Q: What does RPBE ΔSCF on r²SCAN+rVV10 geometries give for a surface Ni atom (bonded to H and 4 Si, and to Si of the adsorbate; 0.1 Å above the adsorbate-free surface's top heavy atom) beside intact adsorbed SiH2(NHtBu)2 on clean NiSi(010) surface (indexed in Pnma with b as the shortest axis) (coverage = 0.44/nm2) (remark: its lab check passed, but had no case like this; the thin slab distorts; the surface is metastable, as it has a lower form; its calibration, in a metal, may not carry over)?
A: The Ni 2p3/2 binding energy (referenced to the Fermi level, calibrated to one measured line) is 853.45 eV.

Q: What does r²SCAN ΔSCF on r²SCAN+rVV10 geometries give for a surface Co atom (bonded to H and 9 Co; level with the adsorbate-free surface's top heavy atom; one of 2 alike) beside the adsorbed product of the step AlHMe2 → AlMe2* + H* on bare Co(0001) (coverage 1.19 per nm²) (remark: its lab check passed, but had no case like this; the product may have lower forms; about the mean of a spin-split line)?
A: The Co 2p3/2 core-level shift with respect to the substrate line is -0.05 eV, the Co 2p3/2 BE shift from the substrate line (initial-state part only) is -0.08 eV and the final-state contribution to the Co 2p3/2 core-level shift relative to the substrate peak is 0.03 eV.

Q: What does LAK on r²SCAN geometries give for a Zn atom (bonded to 4 O; 3.63 Å from the defect) at an O vacancy (charge +2; the missing O was bonded to 3 In and 1 Zn; nearest metals Zn at 2.0 Å, In at 2.2 Å, In at 2.6 Å, Zn at 2.8 Å and In at 3.2 Å) in amorphous indium gallium zinc oxide with an atomic ratio of In:Ga:Zn = 2:1:2 (remark: such values missed their lab check; a learned potential made the glass; the sign means little, as η is near 1)?
A: The ⁶⁷Zn quadrupolar coupling constant C_Q is 21.2 MHz.

Task: estimate the one-shot HSE06 on r²SCAN+rVV10 orbitals and geometries result for a slab model of the orthorhombic Pca21 ZrO$_2$ (100) surface (free-standing, 6 cation layers) (Zn-doped in the outermost cation plane, 1 Zr replaced and 1 O removed per 1×2 cell of 51 Å², no adsorbates, polar axis c) (remark: not checked against measurements).
Answer: ΔE$_{sol}$ for host + wurtzite ZnO → doped host + monoclinic ZrO$_2$ 0.006 eV per Zn

Task: estimate the r²SCAN+rVV10 result for the etch step *Sn + *OH + HCl(g) → *Sn-Cl + H2O(g) (HCl turning OH into H2O; once the site has reacted with 1 HCl) on bare rutile SnO2(110) (1.29 nm² cell) (remark: not checked against measurements; no saddle was found; sensitive to the slab's thickness).
Answer: activation barrier with respect to the path's initial configuration 0.00 eV

Q: What does harmonic transition-state theory on RPBE//rev-vdW-DF2 give for the reaction Al(CH3)2Cl* → Al(CH3)2* + Cl* on Al/Ni-terminated NiAl(110) precovered with 3.7 (Cp) per nm² (1.64 nm² cell) (remark: only an estimate, as no saddle converged; may be too fast, as any rise to the separated fragments isn't counted)?
A: The decadic logarithm of the forward rate coefficient in s⁻¹ at 200 °C is 5.1, the decadic logarithm of the forward rate coefficient in s⁻¹ at 300 °C is 6.4, the decadic logarithm of the forward rate coefficient in s⁻¹ at 400 °C is 7.3 and the log10 of the reactive uptake coefficient at 300 °C, excluding site blocking by the layer is -12.2.

Task: estimate the HSE06 (partly with r²SCAN force constants) + T-matrix result for a Cl substitutional on C (Cl$_{C}$) in 3C-SiC (No. 216) (+2 charge state with 1 unpaired e⁻) (remark: not checked against measurements; the defect's scattering is probably a little low; a charged defect's resonance can depend on the cell's size; leaves out scattering by the defect's spin or reorientation; from a small supercell, whose images affect the defect strongly).
Answer: lowest resonant phonon-scattering frequency, sharp or broad, from the scattering phase shifts 6.4 THz

Task: estimate the r²SCAN+rVV10 result for the band of the symmetric C-H stretch of CH3 bonded to C (2 modes per cell) at the reacting site before the step O-H* + O-SiH2(NEt2)* → (O)2SiH2* + HNEt2 (earlier: SiH2(NEt2)2 binds at O-H and loses NEt2 as HNEt2) on amorphous InGaZnO$_4$ surface carrying 6.9 × 10¹⁴ OH/cm² (1.2 nm² supercell) (remark: not checked against measurements; one small patch, and a learned potential made the glass).
Answer: per-cell infrared absorption intensity for light polarized normal to the surface 9.6 km/mol

Task: estimate the RPBE//r²SCAN+rVV10 result for AlN(0001) with 1.0 × 10¹⁴ HF/cm² adsorbed on an initial termination of 75% Al–OH and 25% Al–H$_2$O (surface unit cell of 1.00 nm²) (remark: a rebuilt layer, which a real surface needn't reach; the polar slab has an unscreened field; the starting surface has a lower form).
Answer: modification-induced vacuum level shift, measured against the potential deep inside the slab 0.66 eV

Q: What does r²SCAN+rVV10 give for the band of the Si-O stretch of OH bonded to Si (mixed with the bend of OH bonded to Si; motion of the slab's own bonds; the lower in wavenumber of 2 such; one mode per cell) at the reacting site after the step O-HfCl3* + iPrOH → O-HfCl2(OiPr)* + HCl (earlier: HfCl4 binds at O-H and loses Cl as HCl) on α-cristobalite SiO2(101) with 4.9 single silanols per nm² (1.6 nm² cell) (remark: the product may have lower forms)?
A: The mean bond length ⟨r⟩ of the stretching bonds is 1.622 angstrom, the Cartesian interatomic force constant along the bond is 27.1 eV/Å² and the fraction of the band's vibrational character from the assigned motion is 57 %.

Task: estimate the DFT-r2SCAN result for an In atom (neighbours O at 2.10, 2.14, 2.20, 2.23, 2.26 and 2.39 Å; nearest metal Zn at 2.89 Å; 5.44 Å from the defect) at an O vacancy holding one H (charge 0; as H on metal; the missing O was bonded to 1 In and 2 Zn; nearest metals Zn at 1.8 Å, Zn at 1.9 Å, In at 2.7 Å, Zn at 3.2 Å and Zn at 3.7 Å) in amorphous indium-zinc oxide (1:1 In:Zn) (remark: a learned potential made the glass; this form is never the stable one in HSE06).
Answer: s contribution to the local spin moment in the PAW sphere 0.001 electrons, p-projected spin density integrated over the atomic PAW sphere 0.000 electrons and l = 2 spin population in the atom's PAW augmentation sphere 0.000 electrons

Task: estimate the harmonic transition-state theory on r²SCAN+rVV10//rev-vdW-DF2 result for the reaction Cu(hfac)(cod)* → Cu(CF3C(O)CC(CF3)O)(cod)* + H* on Al-terminated θ-CuAl2(001) precovered with 1.6 CH3CH(CH2)CH3 per nm² (1.83 nm² cell, cod: 1,5-cyclooctadiene, hfac: hexafluoroacetylacetonate) (remark: the same calculation in rev-vdW-DF2 missed its lab check on clean surfaces' barriers; the surface itself rearranges; an adsorbed state may be short-lived; it may split as it lands; the layer has a lower arrangement that the search missed; the layer rearranges into a lower form than its reference; may be too fast, as any rise to the separated fragments isn't counted).
Answer: decadic logarithm of the forward rate coefficient in s⁻¹ at 200 °C -9.6, decadic logarithm of the forward rate coefficient in s⁻¹ at 300 °C -5.5 and decadic logarithm of the forward rate coefficient in s⁻¹ at 400 °C -2.6

Task: estimate the DFT-PBEsol result for the band of the skeletal bend at C bonded to O, two Ru and W (mixed with the skeletal bend at C bonded to O and W; skeletal bend at W bonded to five C and four Ru; the highest in wavenumber of 3 such; one mode per cell) at the reacting site after the step W(CO)6 → W(CO)5* + CO* on bare Ru(0001) (1.0 nm² cell) (remark: not checked against measurements; the product may have lower forms).
Answer: per-cell infrared absorption intensity for light polarized normal to the surface 23 km/mol

Task: estimate the rev-vdW-DF2 result for the reaction Ru(CO)4* → Ru(CO)3* + CO* on Ru/Si-terminated CsCl-type RuSi(110) precovered with 4.1 I per nm² (0.97 nm² surface supercell) (remark: this method missed its lab check on clean surfaces' barriers; the saddle has no imaginary mode on a rigid slab; the saddle is mainly another motion than the bond's breaking; the clean surface's value is doubtful).
Answer: change in apparent activation energy relative to the clean surface, both measured from the gas phase 1.11 eV

Task: estimate the HSE06 on r²SCAN geometries result for an In atom (bonded to 5 O; to 6 O without the defect; 2.37 Å from the defect) at an O vacancy holding one H (charge +1; as H on metal; the missing O was bonded to 2 In and 2 Zn; nearest metals Zn at 2.0 Å, In at 2.1 Å, In at 2.4 Å, Zn at 2.5 Å and Zn at 3.5 Å) in amorphous indium gallium zinc oxide with an atomic ratio of In:Ga:Zn = 2:1:3 (remark: such values missed their lab check, which had only other elements; a learned potential made the glass).
Answer: ¹¹⁵In NMR quadrupolar coupling parameter C_Q 217 MHz

Task: estimate the DFT-HSE06 result for monoclinic P21/c Hf$_{0.5}$Zr$_{0.5}$O$_2$ with 6.25% cation-site Li doping and 4.69% of O sites vacant for charge compensation (fully relaxed, single Hf$_{15}$Zr$_{15}$Li$_2$O$_{61}$ SQS).
Answer: one third of the trace of the static dielectric tensor at fixed strain 17.4, smallest eigenvalue of the static ε$_r$ tensor at zero strain change 15.3, intermediate principal component of the static permittivity tensor (clamped) 18.1 and largest eigenvalue of the static dielectric tensor at fixed strain 18.8